First-principles data

| formula | space group | system | functional | remark | result |
|---|---|---|---|---|---|
| CSi4 | C2/m | (110) surface, 7.1 Å film | GGA-PBE | - | specific surface energy 0.93 J m⁻² |
| Sn5C3 | P-43m, no. 215 | Bi substituting for Sn (4-fold site), 1-in-20 replacement | GGA-PBE | - | substitution energy 0.12 eV |
| B3P2N | Cmc21 | - | GFN1-xTB (tight binding) | - | conduction-band effective mass 0.61 m_e |
| GaTa4Se8 | F-43m, no. 216 | neutral Se vacancy defect (4-fold site), supercell of 26 atoms | GGA-PBE | doubtful | DOS within ~0.4 eV of E_F 0.341 states/eV per atom |